Relaxed structures from a DFT study of Ga on Hf's site near the interface of amorphous HfO2 on amorphous InGaZnO4

They can include metastable forms and reference structures, such as a clean host or a free molecule. Learned potentials proposed many of the starting structures, and made any amorphous part.

A periodic cell (Ga21Hf39In20O160Zn20, net moment 1 μB), relaxed in r2SCAN:
260
Lattice="11 0 0 0 11 0 0 0 26.3517" pbc="T T T"
O 7.883 0.936 0.053
O 6.06 8.341 0.072
In 1.727 9.241 0.23
O 4.408 5.645 0.397
O 5.15 0.065 0.467
O 3.458 8.214 0.635
Ga 0.88 4.276 0.728
O 10.332 5.49 0.796
In 9.497 2.098 0.898
Zn 5.209 1.991 1.001
O 0.221 7.867 1.098
O 7.637 9.7 1.5
Zn 6.987 7.48 1.592
O 7.181 5.394 1.676
In 4.835 9.523 1.792
In 9.702 9.49 1.84
O 0.748 10.228 1.842
In 1.883 0.99 1.902
Zn 7.246 0.525 2.03
O 0.794 2.815 2.022
O 1.844 5.343 1.968
In 3.664 6.548 2.15
O 3.65 2.119 2.207
Ga 9.004 5.459 2.197
O 6.625 2.382 2.34
O 8.799 7.401 2.293
Ga 0.689 6.749 2.499
O 9.239 0.809 2.642
O 9.228 3.619 2.65
O 5.36 7.712 2.77
O 3.207 10.411 2.826
Zn 2.941 3.734 2.925
Zn 6.183 4.177 2.888
O 2.023 7.805 3.124
O 5.852 10.818 3.387
O 4.502 4.865 3.46
O 10.47 5.891 3.612
Ga 1.629 9.585 3.581
Zn 4.238 0.897 3.71
Zn 8.116 2.405 3.827
In 0.098 3.81 3.802
O 10.323 9.253 3.918
O 1.218 0.582 4.083
O 7.655 5.966 4.534
In 9.114 7.568 4.507
In 10.183 0.345 4.584
O 1.989 3.995 4.607
In 5.78 7.163 4.75
Ga 6.832 10.361 4.849
O 6.761 3.252 5.022
O 3.675 6.813 4.981
O 7.285 8.631 4.981
O 8.162 0.669 5.223
O 10.211 2.605 5.212
O 3.732 1.705 5.382
O 2.061 9.417 5.444
In 3.638 4.805 5.574
Ga 7.256 4.789 5.892
In 2.008 0.614 6.088
Zn 5.416 2.15 6.065
Ga 3 8.006 6.157
O 5.967 0.082 6.33
O 5.635 5.585 6.335
O 9.919 7.503 6.46
O 10.953 10.739 6.493
O 4.754 8.47 6.74
Zn 0.38 8.797 6.769
Ga 10.635 3.053 6.951
Ga 7.73 0.985 7.081
O 0.065 4.766 7.447
O 8.327 4.897 7.396
O 1.807 7.439 7.42
Ga 4.865 10.147 7.486
O 0.996 1.92 7.62
O 3.264 4.507 7.603
Ga 9.755 6.101 7.591
O 6.457 2.257 7.701
Zn 5.56 6.956 7.737
O 3.129 10.733 7.711
O 9.182 2.174 7.768
Zn 1.726 5.622 8.121
O 8.449 10.597 8.059
In 10.389 0.397 8.443
O 7.194 7.287 8.7
O 0.581 9.552 8.836
In 7.8 3.474 8.932
O 5.736 10.434 9.057
Zn 2.02 2.291 9.175
Ga 4.192 4.55 9.283
O 4.507 6.45 9.275
O 10.252 6.692 9.33
In 7.552 9.212 9.274
Ga 2.358 10.018 9.265
Zn 5.498 1.417 9.448
O 3.931 2.696 9.562
O 6.098 4.492 10.031
O 3.633 8.917 9.984
O 2.378 5.428 10.134
Ga 10.885 8.354 10.076
O 2.148 0.488 10.299
O 7.173 1.979 10.29
O 10.091 0.95 10.406
O 9 3.992 10.61
In 6.327 6.615 10.569
Ga 3.141 7.166 10.552
O 9.266 9.058 10.612
Ga 9.616 5.718 10.784
O 1.354 2.786 10.963
O 1.379 7.944 11.086
O 6.474 8.803 11.102
Ga 4.904 9.877 11.083
O 5.056 0.701 11.312
In 8.32 0.69 11.383
Zn 0.639 0.665 11.572
In 3.389 1.869 11.588
O 8.179 6.469 11.627
Zn 6.768 3.389 11.709
Ga 1.691 4.443 11.669
O 10.972 5.246 11.931
O 4.537 6.775 11.894
O 3.498 3.953 12.152
In 9.844 3.293 12.499
In 8.574 8.483 12.567
O 0.268 10.007 12.583
O 4.186 9.448 12.749
O 7.925 2.218 12.905
Ga 4.468 5.254 12.905
Ga 1.042 8.383 12.975
O 8.11 10.55 13.059
O 10.781 1.618 13.212
O 6.202 4.579 13.176
O 2.66 1.073 13.359
O 10.377 7.534 13.391
Zn 5.481 8.264 13.424
O 1.985 6.743 13.46
O 1.175 3.98 13.606
Zn 7.761 5.84 13.754
O 7.183 7.652 13.822
O 9.364 4.658 14.046
Zn 10.26 10.784 13.971
Hf 0.202 5.777 14.167
Zn 3.304 10.367 14.158
Hf 1.442 2.185 14.487
Hf 7.439 1.05 14.658
O 4.24 5.558 14.729
O 1.851 8.926 14.737
O 5.67 2.34 15.081
Hf 2.974 7.186 15.26
O 4.681 8.275 15.257
Hf 5.671 4.307 15.422
O 8.991 10.978 15.434
O 0.686 0.405 15.54
O 6.086 10.925 15.702
O 8.434 2.447 15.764
O 7.327 5.304 15.784
O 1.618 5.724 15.849
O 2.882 2.69 15.87
O 0.105 2.892 15.944
O 10.176 6.079 15.963
O 3.396 10.785 16.068
Hf 9.179 4.347 16.283
Hf 4.531 1.352 16.539
Hf 10.03 1.262 16.615
Hf 5.78 9.134 16.712
Hf 1.32 9.807 16.698
O 7.533 8.339 16.755
O 2.415 7.916 17.126
O 10.826 8.352 17.084
O 5.351 4.283 17.343
Hf 1.765 3.416 17.514
Hf 0.607 6.499 17.481
O 10.864 4.386 17.707
O 5.101 7.451 17.843
O 10.47 10.687 17.842
Hf 9.025 8.925 17.992
O 5.862 1.497 18.055
O 8.28 4.675 18.081
Hf 6.685 6.151 18.143
O 9.366 2.099 18.345
O 3.482 2.317 18.287
O 2.255 10.31 18.343
O 5.111 9.942 18.533
O 1.049 1.985 18.628
O 2.072 5.22 18.575
O 7.976 10.56 18.563
O 8.074 7.342 19.02
Hf 3.517 8.534 18.996
Hf 5.258 3.236 19.179
O 10.509 6.167 19.306
Hf 9.8 3.916 19.384
O 1.614 7.806 19.63
Hf 9.62 0.524 19.664
Hf 2.564 0.877 19.672
O 5.789 5.348 19.671
Hf 6.306 0.231 19.761
O 9.945 8.953 19.905
O 6.9 2.61 20.194
O 4.595 1.282 20.385
Hf 1.297 5.83 20.413
Ga 9.278 7.055 20.507
O 0.456 0.226 20.617
O 4.219 7.593 20.616
O 2.991 9.944 20.597
O 0.439 4.035 20.717
O 8.634 5.027 20.689
O 9.609 2.327 20.845
O 4.153 3.809 20.777
O 8.104 0.174 20.972
Hf 0.749 9.137 21.042
O 2.274 1.986 21.397
O 6.019 9.828 21.403
Hf 4.633 5.7 21.55
O 0.123 7.069 21.711
Hf 7.64 3.503 21.849
O 8.133 7.685 21.834
Hf 0.379 2.228 21.886
O 2.522 5.924 21.973
O 6.442 5.125 22.231
Hf 4.184 9.195 22.217
Hf 4.146 2.313 22.314
Hf 7.958 9.657 22.346
O 10.131 9.546 22.519
O 2.079 8.68 22.572
O 4.064 0.193 22.816
O 8.829 5.185 22.847
O 6.188 2.418 22.902
O 5.088 7.319 23.026
O 4.109 4.248 23.195
O 0.614 0.761 23.443
O 8.745 2.686 23.415
Hf 7.272 6.597 23.421
Hf 1.501 6.953 23.422
O 0.429 3.33 23.552
O 7.234 8.642 24.031
O 8.505 10.937 24.022
O 3.276 2.061 24.301
Hf 10.408 10.351 24.361
Hf 9.704 4.28 24.453
O 0.092 5.935 24.543
O 3.982 9.209 24.462
O 6.124 0.228 24.563
Hf 7.27 1.931 24.639
O 2.946 6.313 24.68
O 5.923 5.786 24.838
Hf 4.131 0.177 24.851
O 0.615 8.549 24.868
Hf 1.22 1.963 25.006
O 8.541 6.227 25.092
Hf 3.975 4.298 25.155
Hf 4.614 7.358 25.242
O 5.561 3.015 25.723
O 8.239 3.516 25.745
Hf 7.299 9.913 25.725
Hf 10.165 7.18 25.823
O 10.794 0.697 25.918
O 9.3 9.127 25.878
O 10.772 3.205 25.962
O 2.255 3.631 26.007
O 2.379 0.31 26.099
Zn 6.809 4.779 26.236

A periodic cell (Ga21Hf39In20O160Zn20, charge +1), relaxed in r2SCAN:
260
Lattice="11 0 0 0 11 0 0 0 26.3517" pbc="T T T"
O 6 8.372 0.039
O 7.862 0.919 0.081
In 1.689 9.277 0.202
O 4.316 5.717 0.407
O 5.164 0.083 0.468
Ga 0.923 4.299 0.748
O 3.403 8.248 0.674
O 10.356 5.519 0.824
In 9.492 2.109 0.888
Zn 5.235 2.022 0.99
O 0.17 7.933 1.106
Zn 7 7.455 1.476
O 7.582 9.688 1.525
O 7.177 5.355 1.654
In 4.842 9.526 1.786
In 9.7 9.548 1.832
O 0.775 10.265 1.847
In 1.917 1.012 1.921
Zn 7.238 0.53 2.015
O 1.845 5.386 1.985
O 0.884 2.864 2.073
O 3.698 2.124 2.219
Ga 8.997 5.456 2.203
In 3.638 6.584 2.236
O 6.679 2.375 2.339
O 8.768 7.402 2.269
Ga 0.652 6.777 2.467
O 9.246 0.768 2.605
O 9.251 3.607 2.642
O 5.392 7.709 2.735
Zn 2.926 3.721 2.933
Zn 6.181 4.168 2.879
O 3.238 10.417 2.852
O 1.98 7.818 3.142
O 5.887 10.847 3.373
O 4.503 4.845 3.45
O 10.449 5.913 3.605
Ga 1.639 9.605 3.575
Zn 4.261 0.904 3.723
In 0.109 3.845 3.82
Zn 8.144 2.429 3.861
O 10.302 9.268 3.902
O 1.224 0.594 4.088
O 7.667 5.965 4.515
In 9.119 7.579 4.499
In 10.191 0.347 4.582
O 1.996 4.024 4.626
In 5.811 7.178 4.724
Ga 6.851 10.372 4.845
O 3.699 6.831 4.918
O 6.753 3.264 5.021
O 7.299 8.643 4.981
O 8.17 0.688 5.214
O 10.195 2.619 5.2
O 3.737 1.709 5.386
O 2.069 9.43 5.438
In 3.66 4.824 5.566
Ga 7.259 4.803 5.885
In 2.015 0.614 6.09
Zn 5.414 2.158 6.072
Ga 3.01 8.005 6.115
O 5.976 0.08 6.325
O 5.642 5.611 6.315
O 9.919 7.503 6.456
O 10.955 10.733 6.488
O 4.756 8.467 6.724
Zn 0.39 8.787 6.763
Ga 10.628 3.052 6.946
Ga 7.733 0.981 7.081
O 0.065 4.764 7.44
O 8.33 4.892 7.388
O 1.823 7.421 7.376
Ga 4.871 10.14 7.477
O 0.992 1.919 7.608
O 3.288 4.513 7.592
Ga 9.755 6.101 7.588
O 6.451 2.246 7.707
Zn 5.558 6.962 7.736
O 3.14 10.736 7.712
O 9.178 2.169 7.763
Zn 1.734 5.613 8.098
O 8.45 10.59 8.054
In 10.392 0.388 8.435
O 7.201 7.272 8.692
O 0.588 9.537 8.827
In 7.802 3.473 8.928
O 5.74 10.42 9.057
Zn 2.021 2.285 9.16
Ga 4.197 4.545 9.28
O 4.517 6.45 9.284
O 10.249 6.688 9.329
In 7.57 9.193 9.266
Ga 2.36 10.014 9.258
Zn 5.503 1.418 9.433
O 3.934 2.684 9.547
O 6.1 4.483 10.018
O 3.629 8.913 9.988
O 2.384 5.424 10.115
Ga 10.892 8.345 10.076
O 2.144 0.482 10.291
O 7.169 1.968 10.284
O 10.091 0.947 10.396
Ga 3.144 7.157 10.548
O 8.995 3.989 10.607
In 6.335 6.6 10.565
O 9.271 9.053 10.611
Ga 9.618 5.712 10.786
O 1.361 2.782 10.945
Ga 4.924 9.866 11.039
O 1.385 7.929 11.085
O 6.474 8.778 11.093
O 5.048 0.693 11.282
In 8.323 0.674 11.374
Zn 0.639 0.653 11.561
In 3.38 1.869 11.575
O 8.182 6.465 11.636
Zn 6.774 3.377 11.707
Ga 1.697 4.439 11.65
O 10.982 5.236 11.92
O 4.541 6.793 11.91
O 3.51 3.959 12.119
In 9.85 3.272 12.484
In 8.592 8.479 12.575
O 0.265 9.985 12.562
O 4.257 9.506 12.76
O 7.935 2.2 12.891
Ga 4.469 5.252 12.902
Ga 1.045 8.365 12.974
O 8.056 10.529 13.034
O 10.805 1.606 13.198
O 6.197 4.567 13.156
O 2.677 1.063 13.35
O 10.385 7.517 13.392
Zn 5.505 8.27 13.405
O 1.997 6.731 13.458
O 1.198 3.964 13.589
Zn 7.759 5.826 13.74
O 7.196 7.656 13.842
O 9.38 4.638 14.023
Zn 10.31 10.774 13.974
Hf 0.212 5.75 14.154
Zn 3.296 10.362 14.168
Hf 1.465 2.179 14.484
Hf 7.442 1.014 14.637
O 4.246 5.54 14.727
O 1.865 8.916 14.726
O 5.673 2.302 15.084
O 4.705 8.251 15.24
Hf 2.976 7.16 15.262
Hf 5.67 4.278 15.42
O 9.002 10.946 15.39
O 0.706 0.386 15.512
O 8.443 2.416 15.729
O 7.337 5.263 15.719
O 6.12 10.881 15.735
O 1.629 5.69 15.833
O 2.901 2.674 15.876
O 0.122 2.875 15.94
O 10.185 6.042 15.948
O 3.411 10.776 16.074
Hf 9.173 4.316 16.257
Hf 10.03 1.235 16.586
Hf 4.546 1.328 16.554
Hf 5.803 9.082 16.718
Hf 1.296 9.786 16.705
O 7.478 8.095 16.897
O 2.386 7.895 17.117
O 10.806 8.314 17.09
O 5.382 4.278 17.344
Hf 1.77 3.392 17.517
Hf 0.594 6.463 17.459
O 10.846 4.335 17.726
O 5.035 7.441 17.836
O 10.493 10.658 17.784
O 8.265 4.684 18.03
O 5.899 1.492 18.089
Hf 6.748 6.197 18.13
Hf 9.033 8.834 18.067
O 9.333 2.026 18.307
O 3.517 2.284 18.29
O 2.257 10.275 18.344
O 5.098 9.918 18.509
O 7.941 10.465 18.49
O 1.083 1.935 18.607
O 2.07 5.205 18.567
Hf 3.487 8.514 18.99
Hf 5.323 3.271 19.196
O 8.102 7.306 19.176
O 10.517 6.193 19.263
Hf 9.726 3.831 19.385
Hf 9.659 0.436 19.64
Hf 6.3 0.14 19.73
Hf 2.599 0.858 19.664
O 5.769 5.415 19.654
O 1.61 7.809 19.656
O 9.94 9.152 19.9
O 6.989 2.835 20.213
O 4.687 1.302 20.406
Hf 1.257 5.792 20.386
O 0.532 0.219 20.618
O 4.2 7.607 20.642
O 3.029 9.954 20.594
O 0.443 3.989 20.688
Ga 9.232 6.801 20.659
O 9.713 2.199 20.772
O 4.165 3.831 20.765
O 8.775 4.952 20.753
O 8.07 0.152 20.903
Hf 0.726 9.144 21.021
O 2.328 1.976 21.38
O 6.008 9.781 21.39
Hf 4.569 5.732 21.531
O 0.023 7.039 21.674
Hf 0.417 2.178 21.85
Hf 7.632 3.707 21.918
O 8.149 7.643 21.938
O 2.449 5.939 21.976
O 6.382 5.284 22.208
Hf 4.155 9.205 22.233
Hf 4.179 2.334 22.301
Hf 7.981 9.645 22.306
O 10.118 9.573 22.521
O 2.032 8.667 22.558
O 4.098 0.208 22.82
O 6.208 2.498 22.953
O 5.013 7.373 23.11
O 4.082 4.272 23.182
O 8.837 2.657 23.301
O 8.521 5.185 23.312
Hf 1.399 6.965 23.415
O 0.654 0.758 23.463
O 0.502 3.32 23.537
Hf 7.168 6.695 23.56
O 8.496 0.013 23.999
O 7.21 8.757 24.009
O 3.314 2.085 24.304
Hf 9.805 4.158 24.393
Hf 10.4 10.385 24.366
O 10.898 5.99 24.498
O 3.874 9.254 24.508
O 6.116 0.26 24.566
Hf 7.353 1.892 24.555
O 2.818 6.35 24.691
Hf 4.131 0.209 24.865
O 5.773 5.744 24.87
O 0.561 8.581 24.863
Hf 1.264 1.971 25.027
Hf 4.024 4.279 25.147
Hf 4.459 7.381 25.286
O 8.24 6.583 25.469
O 5.594 3.053 25.746
O 8.307 3.452 25.704
Hf 7.272 9.935 25.721
O 10.789 0.732 25.918
Hf 10.061 7.208 25.872
O 9.293 9.243 25.918
O 10.828 3.217 26.004
O 2.295 3.642 26.026
O 2.383 0.361 26.116
Zn 6.951 4.814 26.151

A periodic cell (Ga21Hf39In20O160Zn20, net moment 1 μB), relaxed in r2SCAN:
260
Lattice="11 0 0 0 11 0 0 0 26.3517" pbc="T T T"
O 7.846 0.936 0.04
O 5.961 8.368 0.033
In 1.696 9.296 0.187
O 4.285 5.681 0.424
O 5.153 0.068 0.451
Ga 0.941 4.325 0.732
O 3.371 8.212 0.73
In 9.452 2.124 0.861
O 10.397 5.57 0.883
Zn 5.255 1.999 0.989
O 0.165 7.982 1.077
Zn 7.015 7.49 1.485
O 7.587 9.683 1.503
O 7.182 5.382 1.675
In 4.842 9.534 1.785
In 9.688 9.576 1.824
O 0.758 10.299 1.819
In 1.921 1.025 1.917
O 1.915 5.455 1.903
Zn 7.251 0.525 2.029
O 0.951 2.926 2.083
O 3.712 2.113 2.217
O 6.679 2.393 2.324
Ga 8.991 5.479 2.255
O 8.799 7.421 2.301
In 3.597 6.676 2.448
Ga 0.613 6.76 2.391
O 9.259 0.793 2.594
O 9.261 3.617 2.641
Zn 6.162 4.172 2.849
O 5.413 7.731 2.758
O 3.207 10.398 2.844
Zn 2.923 3.725 2.897
O 1.877 7.818 3.189
O 4.492 4.85 3.432
O 5.858 10.834 3.382
O 10.474 5.907 3.616
Ga 1.566 9.623 3.569
Zn 4.237 0.885 3.727
Zn 8.114 2.447 3.828
In 0.116 3.851 3.829
O 10.348 9.315 3.899
O 1.222 0.627 4.081
O 7.713 5.993 4.53
In 9.175 7.606 4.497
In 10.19 0.393 4.583
O 2.013 4.08 4.598
In 5.877 7.227 4.746
O 3.73 6.859 4.849
Ga 6.859 10.399 4.833
O 6.745 3.291 5.011
O 7.36 8.685 4.988
O 8.169 0.724 5.204
O 10.217 2.632 5.214
O 3.733 1.719 5.384
O 2.068 9.451 5.426
In 3.69 4.834 5.539
Ga 7.276 4.816 5.878
In 2.017 0.624 6.088
Zn 5.415 2.17 6.066
Ga 3.021 8.022 6.063
O 5.979 0.1 6.31
O 5.658 5.648 6.289
O 9.947 7.517 6.46
O 10.961 10.748 6.484
O 4.775 8.474 6.672
Zn 0.416 8.8 6.765
Ga 10.639 3.06 6.961
Ga 7.737 0.995 7.079
O 1.859 7.414 7.332
O 0.082 4.774 7.436
O 8.343 4.9 7.384
Ga 4.88 10.144 7.454
O 1.004 1.925 7.612
O 3.321 4.518 7.561
Ga 9.769 6.109 7.584
O 6.466 2.267 7.689
Zn 5.554 6.978 7.732
O 3.145 10.723 7.699
O 9.191 2.175 7.769
O 8.458 10.594 8.037
Zn 1.763 5.613 8.075
In 10.397 0.386 8.435
O 7.198 7.284 8.681
O 0.603 9.527 8.817
In 7.802 3.478 8.927
O 5.752 10.422 9.021
Zn 2.027 2.279 9.168
Ga 4.209 4.542 9.266
O 4.515 6.451 9.26
O 10.255 6.691 9.324
In 7.559 9.208 9.259
Ga 2.378 10.007 9.254
Zn 5.501 1.397 9.434
O 3.937 2.684 9.541
O 6.104 4.488 10.005
O 3.643 8.909 9.99
O 2.392 5.409 10.095
Ga 10.895 8.348 10.076
O 2.148 0.476 10.283
O 7.173 1.968 10.276
O 10.093 0.929 10.398
Ga 3.149 7.148 10.541
O 9.02 3.981 10.59
In 6.333 6.608 10.558
O 9.271 9.051 10.601
Ga 9.629 5.707 10.778
O 1.354 2.77 10.946
O 1.39 7.918 11.075
O 6.477 8.786 11.082
Ga 4.908 9.85 11.105
O 5.052 0.676 11.288
In 8.316 0.666 11.369
Zn 0.646 0.64 11.562
In 3.392 1.854 11.576
Ga 1.702 4.428 11.64
O 8.185 6.455 11.618
Zn 6.765 3.356 11.703
O 10.996 5.234 11.909
O 4.539 6.759 11.878
O 3.504 3.941 12.12
In 9.862 3.255 12.469
In 8.585 8.467 12.564
O 0.274 9.969 12.556
O 4.213 9.431 12.779
O 7.938 2.187 12.886
Ga 4.466 5.241 12.893
Ga 1.052 8.349 12.97
O 8.053 10.517 13.028
O 6.19 4.546 13.142
O 10.806 1.589 13.194
O 2.674 1.046 13.344
O 10.386 7.504 13.379
O 1.999 6.717 13.454
Zn 5.502 8.254 13.463
O 1.195 3.948 13.582
Zn 7.763 5.801 13.722
O 7.203 7.631 13.831
O 9.388 4.62 14.004
Zn 10.32 10.758 13.97
Hf 0.212 5.734 14.146
Zn 3.304 10.349 14.178
Hf 1.468 2.164 14.483
Hf 7.442 0.996 14.636
O 4.249 5.54 14.717
O 1.849 8.895 14.739
O 5.672 2.29 15.088
Hf 2.968 7.152 15.27
O 4.688 8.24 15.294
Hf 5.664 4.267 15.416
O 9.007 10.934 15.382
O 0.706 0.367 15.511
O 8.446 2.399 15.722
O 7.344 5.224 15.681
O 6.123 10.863 15.733
O 1.622 5.673 15.832
O 2.899 2.668 15.873
O 0.122 2.859 15.93
O 10.177 6.024 15.937
O 3.407 10.774 16.078
Hf 9.165 4.3 16.253
Hf 10.031 1.225 16.584
Hf 4.554 1.317 16.564
Hf 5.798 9.074 16.744
Hf 1.28 9.761 16.706
O 7.468 8.066 16.906
O 2.373 7.873 17.129
O 10.791 8.291 17.095
O 5.389 4.293 17.343
Hf 1.753 3.373 17.512
Hf 0.574 6.435 17.459
O 10.829 4.319 17.728
O 10.477 10.637 17.778
O 5.038 7.45 17.892
O 8.251 4.682 18.024
O 5.913 1.498 18.083
Hf 9.018 8.808 18.076
Hf 6.714 6.193 18.169
O 9.314 2.014 18.298
O 3.507 2.284 18.288
O 2.24 10.251 18.345
O 5.069 9.938 18.512
O 7.922 10.437 18.479
O 1.064 1.899 18.577
O 2.049 5.192 18.571
Hf 3.482 8.503 19.002
Hf 5.319 3.259 19.184
O 8.079 7.304 19.206
O 10.498 6.193 19.274
Hf 9.699 3.83 19.382
Hf 9.65 0.424 19.627
Hf 2.586 0.848 19.64
Hf 6.291 0.148 19.713
O 5.753 5.404 19.68
O 1.608 7.8 19.674
O 9.931 9.139 19.904
O 6.978 2.841 20.221
O 4.675 1.299 20.399
Hf 1.234 5.786 20.387
O 0.524 0.207 20.61
O 3.022 9.951 20.596
O 4.144 3.824 20.747
O 0.427 3.981 20.685
Ga 9.219 6.797 20.675
O 4.197 7.61 20.672
O 9.714 2.18 20.753
O 8.761 4.949 20.769
O 8.061 0.146 20.887
Hf 0.716 9.14 21.02
O 2.311 1.968 21.352
O 5.998 9.785 21.401
Hf 4.549 5.715 21.514
O 0.005 7.032 21.69
Hf 0.406 2.168 21.833
Hf 7.582 3.739 21.925
O 2.431 5.94 21.978
O 8.131 7.632 21.971
Hf 4.14 9.214 22.232
Hf 4.164 2.311 22.266
O 6.339 5.308 22.263
Hf 7.961 9.656 22.305
O 10.11 9.571 22.515
O 2.023 8.662 22.56
O 4.061 0.204 22.822
O 6.173 2.494 22.934
O 4.054 4.266 23.149
O 5.001 7.393 23.174
O 8.803 2.676 23.28
O 8.478 5.201 23.348
Hf 1.379 6.966 23.415
O 0.652 0.762 23.455
O 0.485 3.319 23.524
Hf 7.136 6.724 23.577
O 8.487 0.024 23.963
O 7.206 8.768 24.018
O 3.303 2.106 24.287
Hf 10.381 10.394 24.349
Hf 9.79 4.156 24.369
O 6.104 0.243 24.535
Hf 7.326 1.882 24.543
O 10.868 5.997 24.506
O 3.805 9.275 24.555
O 2.781 6.353 24.721
Hf 4.125 0.233 24.861
O 0.55 8.588 24.853
Hf 1.241 1.984 25.02
O 5.693 5.722 25.008
Hf 4.032 4.199 25.087
Hf 4.4 7.418 25.291
O 8.211 6.598 25.506
O 5.577 2.98 25.702
O 8.304 3.459 25.696
Hf 7.248 9.944 25.734
O 10.76 0.766 25.895
Hf 10.047 7.236 25.868
O 9.282 9.258 25.887
O 10.819 3.255 26.009
O 2.297 3.646 26.008
O 2.368 0.39 26.111
Zn 7.061 4.88 26.157
